Calculated properties

| Compound | Case | Functional | Remark | Energy change on adding nitrogen to the stoichiometric interface from N<sub>2</sub> at 0 K, no correction applied [eV per N added] |
|---|---|---|---|---|
| a shorted capacitor of wurtzite Al0.67Sc0.33N (0001) between Mo(110) electrodes | 8 cation planes thick, ordered alloy with zigzag chains of the rarer cation, bcc Mo strained to fit the film, abrupt single-domain model, with 1/3 N added for each outermost cation at its top interface, polarized toward the top interface | PBEsol on r²SCAN+rVV10 geometries | not checked against measurements; includes any change in the interface's reconstruction | -2.00 |
| shorted FeCAP made of (001)-oriented Pca21 HfO<sub>2</sub> and Mo(110) electrodes | 8 cation planes thick, bcc Mo strained to fit the film, abrupt single-domain model, polarization counted from cubic fluorite, with 1/2 N added for each outermost cation at its top interface, polarized away from the top interface | r²SCAN+rVV10 | not checked against measurements; includes any change in the interface's reconstruction | -2.08 |
| shorted FeCAP made of (001)-oriented Pca21 ZrO<sub>2</sub> and W(110) electrodes | 8 cation planes thick, bcc W strained to fit the film, abrupt single-domain model, polarization counted from cubic fluorite, with 1/2 N added for each outermost cation at its top interface, polarized away from the top interface | PBEsol with a finer k-mesh on r²SCAN+rVV10 geometries | not checked against measurements; includes any change in the interface's reconstruction | -2.17 |
| shorted FeCAP made of (111)-oriented Pca21 ZrO<sub>2</sub> and Ru(0001) electrodes | 6 cation planes thick, hcp Ru strained to fit the film, abrupt single-domain model, polarization counted from cubic fluorite, with 1/2 N added for each outermost cation at its top interface, polarized toward the top interface | r²SCAN+rVV10 | not checked against measurements; includes any change in the interface's reconstruction | -1.17 |
| a shorted capacitor of polar (Pca21) HfO2 (111) between Ru(0001) electrodes | 6 cation planes thick, hcp Ru strained to fit the film, abrupt single-domain model, polarization counted from cubic fluorite, with 1/2 N added for each outermost cation at its top interface, polarized toward the top interface | PBEsol with a finer k-mesh on r²SCAN+rVV10 geometries | not checked against measurements; includes any change in the interface's reconstruction | -1.12 |